First-principles data

Calculations on SrNaAs [P-62m] with PW91 yield a calculated E_gap of 0.96 eV.
Calculations on MgIn2S4 [Fd-3m] with DFT-HSE06 yield a calculated E_gap of 2.74 eV.